| Formula | Space group | Case | Method | Remark | Result |
|---|---|---|---|---|---|
| monoclinic HfO2 | - | copper–yttrium complex (Cu_i–Y_Hf), q = +2 | r2SCAN | such values missed their lab check, which had only other elements | initial-state shift in Hf 4f core-electron binding energy (ΔCEBE) from its perfect-crystal value, for a single atom 2.8 Å from the defect center 0.50 eV; initial-state shift in Hf 4f core-electron binding energy (ΔCEBE) from its perfect-crystal value, for a single atom 3.2 Å from the defect center 0.51 eV; initial-state shift in Hf 4f core-electron binding energy (ΔCEBE) from its perfect-crystal value, for a single atom 4.5 Å from the defect center 0.63 eV |
| HfSiO4 | I41/amd | vacancy of Hf next to interstitial H, charge -1 | r2SCAN | such values missed their lab check, which had only other elements; the frozen core may make Hf's shifts 10 to 20% too large | initial-state shift in Hf 4f core-electron binding energy (ΔCEBE) from its perfect-crystal value, for a single atom 3.3 Å from the defect center -0.52 eV; initial-state shift in Hf 4f core-electron binding energy (ΔCEBE) from its perfect-crystal value, for a single atom 3.8 Å from the defect center -0.55 eV |